Calculated properties

We ran r²SCAN on the 57Fe Mössbauer spectrum of tetragonal intermetallic W₂Fe [I4/mcm] and found that its isomer shift at Fe nuclei relative to bcc Fe is -0.55 mm/s, its nuclear quadrupole splitting of Fe is 0.11 mm/s, its principal component of the electric field gradient at the iron site is 0.65 ×10²¹ V/m² and its EFG asymmetry parameter η at the Fe site is 0.00.
We ran r²SCAN on the 57Fe Mössbauer spectrum of full-Heusler Fe2TiGe [Fm-3m] and found that its isomer shift at Fe nuclei relative to bcc Fe is 0.23 mm/s and its nuclear quadrupole splitting of Fe is 0.00 mm/s.
When the 57Fe Mössbauer spectrum of orthorhombic chromium iron boride (CrFeB) [Pnma] is calculated with r²SCAN, the isomer shift at Fe nuclei relative to bcc Fe is -0.14 mm/s, the nuclear quadrupole splitting of Fe is 0.27 mm/s, the principal component of the electric field gradient at the iron site is 1.58 ×10²¹ V/m², the EFG asymmetry parameter η at the Fe site is 0.50 and the atomic-sphere spin moment ms(Fe) is 1.98 μB.
When the 57Fe Mössbauer spectrum of monoclinic barium iron neptunium oxide (BaFeNpO₅) [C2/c] is calculated with r²SCAN, the isomer shift at Fe nuclei relative to bcc Fe is 0.78 mm/s, the nuclear quadrupole splitting of Fe is -1.73 mm/s, the principal component of the electric field gradient at the iron site is -10.4 ×10²¹ V/m², the EFG asymmetry parameter η at the Fe site is 0.00 and the atomic-sphere spin moment ms(Fe) is 3.33 μB.
We ran r²SCAN on the 57Fe Mössbauer spectrum of triclinic K₂Fe(TeO₄)₂·2H₂O [P1̄] and found that its isomer shift at Fe nuclei relative to bcc Fe is 1.06 mm/s, its nuclear quadrupole splitting of Fe is 2.55 mm/s, its principal component of the electric field gradient at the iron site is 15.1 ×10²¹ V/m², its EFG asymmetry parameter η at the Fe site is 0.28 and its atomic-sphere spin moment ms(Fe) is 3.51 μB.
We ran r²SCAN on the 57Fe Mössbauer spectrum of FeAs2 [Pnnm] and found that its isomer shift at Fe nuclei relative to bcc Fe is 0.26 mm/s, its nuclear quadrupole splitting of Fe is 1.89 mm/s, its principal component of the electric field gradient at the iron site is 10.2 ×10²¹ V/m² and its EFG asymmetry parameter η at the Fe site is 0.86.
When the 57Fe Mössbauer spectrum of monoclinic intermetallic Ti₈FeCo₂ [C2/m] is calculated with r²SCAN, the isomer shift at Fe nuclei relative to bcc Fe is -0.47 mm/s, the nuclear quadrupole splitting of Fe is 0.62 mm/s, the principal component of the electric field gradient at the iron site is 3.69 ×10²¹ V/m² and the EFG asymmetry parameter η at the Fe site is 0.15.
We ran r²SCAN on the 57Fe Mössbauer spectrum of tetragonal thallium iron fluoride (Tl₄FeF₆) [P4/mnc] and found that its isomer shift at Fe nuclei relative to bcc Fe is 1.17 mm/s, its nuclear quadrupole splitting of Fe is 2.56 mm/s, its principal component of the electric field gradient at the iron site is 15.4 ×10²¹ V/m², its EFG asymmetry parameter η at the Fe site is 0.00 and its atomic-sphere spin moment ms(Fe) is 3.39 μB.
When the 57Fe Mössbauer spectrum of monoclinic C₈H₅FeNO₂S [P2₁/m] is calculated with r²SCAN+rVV10, the isomer shift at Fe nuclei relative to bcc Fe is 0.00 mm/s, the nuclear quadrupole splitting of Fe is 1.55 mm/s, the principal component of the electric field gradient at the iron site is 9.12 ×10²¹ V/m² and the EFG asymmetry parameter η at the Fe site is 0.37.
When the 57Fe Mössbauer spectrum of cubic lithium tantalum iron germanide (LiTaFeGe) [F4̄3m] is calculated with r²SCAN, the isomer shift at Fe nuclei relative to bcc Fe is 0.00 mm/s and the nuclear quadrupole splitting of Fe is 0.00 mm/s.
When the 57Fe Mössbauer spectrum of triclinic CaFe(NO)(CN)₅·4H₂O [P1̄] is calculated with r²SCAN+rVV10, the isomer shift at Fe nuclei relative to bcc Fe is -0.31 mm/s, the nuclear quadrupole splitting of Fe is 1.44 mm/s, the principal component of the electric field gradient at the iron site is 8.64 ×10²¹ V/m² and the EFG asymmetry parameter η at the Fe site is 0.08.